{"formula": "Bi2 O1 Sr4", "sg": "I4mm", "case": "Ag_i defect", "xc": "r²SCAN+rVV10, against HSE06's band edges", "defect's donor level, below the conduction-band bottom [eV]": 0.05, "defect's deepest level, from the nearer band edge [eV]": 0.05}
{"formula": "O4 Se1 Te1", "sg": "Ima2", "case": "Ir_Te defect", "xc": "r²SCAN, against HSE06's band edges", "defect's donor level, below the conduction-band bottom [eV]": 3.11, "defect's acceptor level, above the valence-band top [eV]": 2.02, "defect's deepest level, from the nearer band edge [eV]": 2.02}
{"formula": "O19 Sr7 W4", "sg": "C2/m", "case": "S_i defect", "xc": "r²SCAN, against HSE06's band edges", "defect's donor level, below the conduction-band bottom [eV]": 1.42, "defect's deepest level, from the nearer band edge [eV]": 1.42}
{"formula": "Ge2 Si1 Sn1", "sg": "I-42d", "case": "Al_i defect", "xc": "a hydrogen-like model (on r²SCAN's band mass)", "remark": "a hydrogen-like estimate", "defect's donor level, below the conduction-band bottom [eV]": 0.01, "defect's deepest level, from the nearer band edge [eV]": 0.01}
{"formula": "Ag3 Ge5 P6", "sg": "I-43m", "case": "Al_i defect", "xc": "a hydrogen-like model (on r²SCAN's band mass)", "remark": "a hydrogen-like estimate", "defect's donor level, below the conduction-band bottom [eV]": 0.01}
{"formula": "Bi2 O10 Se3", "sg": "C2/c", "case": "As_O defect", "xc": "r²SCAN, against HSE06's band edges", "defect's donor level, below the conduction-band bottom [eV]": 2.91, "defect's acceptor level, above the valence-band top [eV]": 2.76, "defect's deepest level, from the nearer band edge [eV]": 2.23, "peak of the defect's emission [eV]": 1.82, "defect's classical barrier to capture [eV]": 0.88}
{"formula": "Mg9 Si5", "sg": "P63/m", "case": "Li_i defect", "xc": "a hydrogen-like model (on r²SCAN's band mass)", "remark": "a hydrogen-like estimate", "defect's donor level, below the conduction-band bottom [eV]": 0.00, "defect's deepest level, from the nearer band edge [eV]": 0.00}
{"formula": "c-indium oxide", "case": "Na_i defect", "xc": "a hydrogen-like model (on r²SCAN's band mass)", "remark": "a hydrogen-like estimate", "defect's donor level, below the conduction-band bottom [eV]": 0.03, "defect's deepest level, from the nearer band edge [eV]": 0.03}
{"formula": "CdAlAsSe", "sg": "R3m", "case": "Tl on Cd's site", "xc": "r²SCAN+rVV10, against HSE06's band edges", "defect's donor level, below the conduction-band bottom [eV]": 0.67, "defect's deepest level, from the nearer band edge [eV]": 0.67}
{"formula": "barium tetragermanate", "sg": "P321", "case": "Ni_Ge defect", "xc": "r²SCAN, against HSE06's band edges", "defect's donor level, below the conduction-band bottom [eV]": 4.67, "defect's acceptor level, above the valence-band top [eV]": 3.34}
{"formula": "B9 Mg1 N1", "sg": "R-3m", "case": "Fe_i defect", "xc": "r²SCAN, against HSE06's band edges", "defect's donor level, below the conduction-band bottom [eV]": 1.12, "defect's deepest level, from the nearer band edge [eV]": 1.12}
{"formula": "mullite-type Bi2Al4O9", "case": "Fe_Bi defect", "xc": "r²SCAN, against HSE06's band edges", "defect's donor level, below the conduction-band bottom [eV]": 3.28, "defect's acceptor level, above the valence-band top [eV]": 2.74, "defect's deepest level, from the nearer band edge [eV]": 1.35}
{"formula": "CuBe2GaS4", "sg": "I-42m", "case": "Ni on Ga's site", "xc": "r²SCAN, against HSE06's band edges", "defect's donor level, below the conduction-band bottom [eV]": 3.18, "defect's acceptor level, above the valence-band top [eV]": 1.08, "defect's deepest level, from the nearer band edge [eV]": 1.08}
{"formula": "Ag1 Al1 Mg2 Te4", "sg": "I-42m", "case": "Co_i defect", "xc": "r²SCAN+rVV10, against HSE06's band edges", "defect's donor level, below the conduction-band bottom [eV]": 0.95, "defect's acceptor level, above the valence-band top [eV]": 2.50, "defect's deepest level, from the nearer band edge [eV]": 0.95}
{"formula": "β-lead(II) oxide", "case": "Li_Pb defect", "xc": "r²SCAN+rVV10, against HSE06's band edges", "defect's donor level, below the conduction-band bottom [eV]": 2.57, "defect's acceptor level, above the valence-band top [eV]": 0.46, "defect's deepest level, from the nearer band edge [eV]": 0.46}
{"formula": "Al2 In1 P3", "sg": "Cc", "case": "Ag_i defect", "xc": "r²SCAN, against HSE06's band edges", "defect's donor level, below the conduction-band bottom [eV]": 0.11, "defect's acceptor level, above the valence-band top [eV]": 2.21, "defect's deepest level, from the nearer band edge [eV]": 0.11}